Simulation summary

V_O near the a-La2O3/a-HfO2 interface, d = 3.2 Å from interface 1 into a-HfO2, local coordination 4 × Hf
functional: DFT-HSE06
remark: one site in one model; the glass itself may hold the carrier; the defect moves or rebonds away from this site; not converged with the cell's size; a lower structure may be missing; this method missed its lab check
transition level above valence band of amorphous La2O3 (+2/0): 3.94 eV
transition level below conduction band of amorphous La2O3 (+2/0): 0.79 eV
transition level above valence band of amorphous HfO2 (+2/0): 4.61 eV
transition level below conduction band of amorphous HfO2 (+2/0): 0.94 eV

HZO (#7), W-La pair (WHf–LaZr), polar orthorhombic phase, Hf and Zr in alternate (001) planes, charge -1, spin 1, about C1 symmetry, nucleus: Zr with 7 O at 2.04 to 2.25 Å, 3.43 Å from the atom with the most spin
functional: DD-PBE0 on HSE06 geometries
remark: hardly checked against measurements for such a metal; the isotropic part lacks core polarization
axial ⁹¹Zr hyperfine coupling b (A∥ = a + 2b): -0.32 MHz

a-In-Zn-O (cation ratio In:Zn = 1:3), O atom (bonded to 1 In and 3 Zn at 2.01 to 2.18 Å), defect-free quenched configuration #5
functional: r²SCAN with semicore states
remark: such values missed their lab check; a learned potential made the glass
quadrupole coupling C_Q of ¹⁷O: -2.92 MHz

amorphous 2:3:1 indium-gallium-zinc oxide, O atom (bonded to 1 In and 2 Ga; 3.81 Å from the defect) at interstitial H (charge +1; as a hydroxyl; nearest metals Ga at 2.3 Å, Zn at 2.5 Å, In at 2.6 Å, Ga at 3.0 Å and In at 3.2 Å)
functional: LAK on r²SCAN geometries
remark: such values missed their lab check; a learned potential made the glass
quadrupole coupling C_Q of ¹⁷O: 5.17 MHz

(0001)-oriented wurtzite Al0.67Sc0.33N between shorted (110)-oriented molybdenum electrodes, 8 cation planes thick, ordered alloy with zigzag chains of the rarer cation, bcc Mo strained to fit the film, abrupt single-domain model, with Pt in place of the metal of the electrode's first plane at its top interface, polarized away from the top interface
functional: PBEsol on r²SCAN+rVV10 geometries
remark: the same calculation in HSE06 missed its lab check; an electrode reconstructed
electron barrier (interface that the polarization points away from): 1.55 eV
electron barrier (interface that the polarization points toward): 1.07 eV
hole barrier (interface that the polarization points away from): 1.12 eV
hole barrier (interface that the polarization points toward): 1.61 eV

initially bare rutile SnO2(110), after adsorbing 9.3 H per nm², reaction H(g) → H(surface), 1.29 nm² cell
functional: RPBE//r²SCAN+rVV10
remark: not checked against measurements; a rebuilt layer, which a real surface needn't reach; sensitive to the slab's thickness
mean reaction energy (from zero up to this coverage): -2.88 eV

amorphous 1:3:6 indium-gallium-zinc oxide, O atom (neighbours Ga at 1.90 Å (which has 4 O), Zn at 1.97 Å (4 O), Zn at 2.02 Å (4 O), Zn at 2.09 Å (4 O); 1.88 Å from the defect) at an O vacancy (charge +2; the missing O was bonded to 1 Ga and 2 Zn; nearest metals Zn at 1.8 Å, Ga at 2.4 Å, Zn at 2.5 Å, Zn at 2.7 Å and Ga at 2.8 Å)
functional: LAK with a full core hole on r²SCAN geometries
remark: such values missed their lab check; a learned potential made the glass; includes a lasting rearrangement of the glass
shift of the onset of the O K-edge absorption (relative to the same atom without the defect): 0.22 eV
shift of the centroid of the O K-edge absorption (relative to the same atom without the defect): -0.27 eV

a free-standing (001) film of 6 cation layers cut from antipolar orthorhombic (Pbca) ZrO2, indexed on a 10.1 × 5.3 × 5.1 Å cell, bare, doped with 2 Gd for Zr and 1 O vacancy per 53 Å² cell, dopants in the second cation layer
functional: one-shot HSE06 on r²SCAN+rVV10 orbitals and geometries
remark: not checked against measurements
solution energy (taking up bixbyite Gd2O3 and giving off monoclinic ZrO2): -0.394 eV per Gd

MFM capacitor at V = 0 (film: Pca21 Hf0.5Zr0.5O2 (001), both electrodes: W (110)), 8 cation planes thick, ordered alloy, bcc W strained to fit the film, abrupt single-domain model, polarization counted from cubic fluorite, polarized from bottom to top, with one added H atom in the top electrode, one per 79 Å², neutral cell
functional: LDA on r²SCAN+rVV10 geometries
remark: not checked against measurements
formation energy of the added H (relative to H2 at 0 K, uncorrected): 0.14 eV

bare WC(0001), ending in W, ordered monolayer of the thiol C6H6S (R-SH → RS* + ½ H2, R = phenyl)
functional: r²SCAN+rVV10 on rev-vdW-DF2 geometries
remark: this kind of calculation missed its lab check; at one density or more, a ring has leant over, and binds through its carbons
packing density with the lowest energy per molecule (out of 3.42, 3.9 and 4.55): 3.42 molecules/nm²

reconstructed β-Si3N4(0001) surface, free of adsorbates, one impact of a neutral 35 eV Ar atom, at normal incidence, aiming point 0.1 Å from the highest-lying atom (N), impact line 0.10 Å from top N and 1.47 Å from Si 0.6 Å deeper than the top, slab temperature 0 K
functional: r²SCAN molecular dynamics
remark: one trajectory, not a mean
closest approach of the projectile to any N atom: 1.45 Å
closest approach of the projectile to any Si atom: 2.02 Å
greatest recoil energy of any of the slab's Si atoms: 2.54 eV
greatest recoil energy of any of the slab's N atoms: 10.93 eV

perovskite CaTiO3 with 4 Pb for Ca in 8 formula units, one quasi-random cell, stress-free, space group P42mc
functional: HSE06 on r²SCAN+rVV10 geometries
remark: not checked against measurements; functionals give different forms of the perovskite cell; one mode may be slightly unstable
calculated band gap: 3.27 eV

interstitial H near the interfaces of the Si(001)/SiO2/ZrO2 stack, 1.0 Å into the amorphous ZrO2 from interface 3, the second interface of SiO2 with ZrO2, bonded to 1 O at charge +1, bonded to 2 Zr at charge -1, Fermi level at the VBM of Si, against H2 molecules
functional: DFT-HSE06
remark: one site in one model; the H stays a proton, with its electrons on the stack's own atoms; not checked against measurements
formation energy (charge 0): 1.74 eV

AlN (10-10) face with all top aluminum sites singly occupied by NH2 and all top nitrogen sites singly occupied by hydrogen, N atom (in C6H18N3Sn; bonded to 2 C and Sn; one of 2 alike) of the adsorbed product of the step N-H* + Sn(NMe2)4 → N-Sn(NMe2)3* + HNMe2, adsorbed at a surface density of 1.08 × 10¹⁴ per cm²
functional: r²SCAN+rVV10
remark: the product may have lower forms
shortest bond length N-C: 1.44 Å
longest bond length N-C: 1.45 Å
bond length N-Sn: 2.09 Å
height above the adsorbate-free surface's top heavy atom: 2.6 Å

cubic iridium (#225), cleavage fracture along a (111) sheet of C_i defects, C areal density 3.91 nm⁻², i.e. 1 per 4 in-plane primitive cells, uncharged cell, interlayer spacing 2.22 Å at the cut
functional: DFT-r2SCAN
rigid separation energy (at a rigid opening of 0.25 Å): 0.484 J/m²
rigid separation energy (at a rigid opening of 0.45 Å): 1.178 J/m²
rigid separation energy (at a rigid opening of 0.65 Å): 1.866 J/m²
rigid separation energy (at a rigid opening of 0.9 Å): 2.564 J/m²
rigid separation energy (at a rigid opening of 1.4 Å): 3.363 J/m²
rigid separation energy (at a rigid opening of 2.2 Å): 3.821 J/m²

wurtzite ZnO (P63mc), N on O's site, neutral, 1 unpaired electron, averaged over directions
functional: r²SCAN + T-matrix and Boltzmann transport
remark: this method missed its lab check; leaves out scattering by the defect's spin or reorientation; the change in the bonds probably reaches beyond the atoms calculated
threshold defect concentration (lowering the lattice thermal conductivity at 300 K by 10%): 7.3e+19 cm⁻³
threshold defect concentration (lowering the lattice thermal conductivity at 300 K by 50%): 8.9e+20 cm⁻³